Simulation summary

| Formula | Case | Method | Remark | Result |
|---|---|---|---|---|
| amorphous oxide with a metal composition of In:Ga:Zn = 2:3:1 | O atom (bonded to 1 In and 2 Ga; 3.39 Å from the defect) at an O vacancy with one H 2.9 Å away (charge -1; as H on metal; the missing O was bonded to 1 In and 2 Ga; the metals nearest to the vacant site are Ga at 1.4 Å, Ga at 1.6 Å, In at 2.2 Å, Ga at 2.8 Å and Ga at 3.5 Å) | HSE06 on r²SCAN geometries | such values missed their lab check; a learned potential made the glass; metals trap two of the electrons, and in HSE06 such forms are almost never as stable as charge +1 | ¹⁷O quadrupole coupling constant (C_Q) 5.32 MHz |
| amorphous GaZnO_x (Ga/Zn = 2/1) | O atom (bonded to 3 Ga; 3.51 Å from the defect) at an O vacancy holding one H (charge -1; as H on metal; the missing O was bonded to 3 Ga; nearest metals Ga at 1.7 Å, Ga at 1.8 Å, Ga at 2.2 Å, Zn at 2.9 Å and Ga at 3.1 Å) | r²SCAN | such values missed their lab check; a learned potential made the glass; metals trap two of the electrons | ¹⁷O quadrupole coupling constant (C_Q) 5.89 MHz; asymmetry parameter η of the electric field gradient tensor 0.13 |
| amorphous GaZnO_x (Ga/Zn = 5/1) | O atom (bonded to 3 Ga; 2.20 Å from the defect) at interstitial H (charge +1; as a hydroxyl; nearest metals Ga at 2.3 Å, Ga at 2.8 Å, Ga at 2.9 Å, Zn at 2.9 Å and Ga at 3.1 Å) | HSE06 on r²SCAN geometries | such values missed their lab check; a learned potential made the glass | ¹⁷O quadrupole coupling constant (C_Q) -2.26 MHz |
| amorphous GaZnO_x (Ga/Zn = 1/1) | O atom (bonded to 3 Ga at 1.86 to 2.09 Å), no defects, quench #7 | r²SCAN | such values missed their lab check; a learned potential made the glass; the sign means little, as η is near 1 | ¹⁷O quadrupole coupling constant (C_Q) -4.01 MHz; asymmetry parameter η of the electric field gradient tensor 0.90 |